DFT results

* HfPtSSe3 in Pm, no. 6: MACE-MPA-0+D3(BJ) (machine-learned potential) shear modulus (Hill average) 22.13 GPa, Young's modulus (Hill average) 57.22 GPa, Poisson's ratio (Hill average) 0.293
* bcc tantalum(110), film thickness 14.1 Å: r²SCAN (remark: doubtful: it includes the strain energy of another functional's geometry) surface energy 2.53 J/m² [lab value: Ta (Im-3m): mean surface energy = 2.5 J/m² (solid-vapor, at the melting point)]
* NaGaSSe in P3m1, no. 156: MACE-MPA-0 (machine-learned potential) elastic constant C44 19.07 GPa, Poisson's ratio (Hill average) 0.315, longitudinal speed of sound in a polycrystal 4.162 km/s, transverse speed of sound in a polycrystal 2.162 km/s, elastic Debye temperature 263.4 K
* ordered Li3SbSe0.5S2.5 in P1, no. 1: GGA-PBEsol density 3.117 g/cm³, mean distance to the nearest neighbour 2.471 Å, lattice constant a 7.075 Å, lattice constant b 7.091 Å, lattice constant c 7.586 Å, mean distance from S to its 5 nearest neighbours 2.488 Å
* wurtzite zinc sulfide(11-20), film thickness 5.8 Å: PW91+U electron affinity 3.51 eV [lab value: ZnS (cubic, F-43m): electron affinity = 3.9 eV (298 K)]
* In2Ga5P7 in Imm2, neutral Ga-on-P antisite (site 1 of 4), 28-atom cell: r²SCAN mean outward shift of the defect site's first shell of neighbours 0.059 Å, largest shift of a host atom 0.127 Å
* PbSnSe3 in R3m, sheet, 2 layers: rev-vdW-DF2 density of states within about 0.2 eV of the Fermi level 0.324 states/eV per atom
* rutile HfO2 in P42/mnm: GGA-PBEsol energy of formation -3.61 eV per atom [lab value: HfO2 (phase not stated): formation enthalpy = -1140 kJ/mol, or -3.94 eV/atom (298 K)]
* PbCdTe2 in R-3m, no. 166, neutral Cd on the Te site (Cd(Te)), pure-element reservoirs, 28-atom supercell: GGA-PBEsol (remark: doubtful: it includes the strain energy of another functional's geometry) defect formation energy 1.54 eV
* ordered HfS0.25Se1.5Te0.25 in Pm, no. 6, neutral interstitial Te (Te(i)), pure-element reservoirs, 24-atom supercell: PBE+D3(BJ) defect formation energy 2.58 eV
* ordered Ga0.6In0.4Sb in R3m, no. 160: r²SCAN (remark: doubtful) density of states within about 0.4 eV of the Fermi level 0.031 states/eV per atom
* YNbO4 (yttrium niobate) in P21, no. 4: MACE-MPA-0 (machine-learned potential) (remark: without LO-TO splitting) top optical phonon 721 cm⁻¹ [lab value: YNbO4 (M fergusonite (monoclinic), C2/c): highest zone-centre phonon = 832 cm⁻¹ (Raman-active modes only, Raman spectroscopy)]
* TiPtSi2, (010) thin film, thickness ≈ 11 Å, indices referred to the ordered cell: GGA-PBEsol density of states within about 0.2 eV of the Fermi level 0.756 states/eV per atom
* Hf3C2N(001) in Immm, no. 71, film thickness 14.6 Å: GGA-PBEsol mean distance to the nearest neighbour 2.233 Å, distance between the film's outermost nuclei 12.89 Å, shortest distance between two atoms 2.151 Å
* SnPtS4 in P2/m, no. 10, two-dimensional crystal, 3 layers thick: LDA electron affinity 4.98 eV
* In2AlPAs2 in Cm: PBE+D3(BJ) (remark: doubtful: it includes the strain energy of another functional's geometry) energy of formation -0.28 eV per atom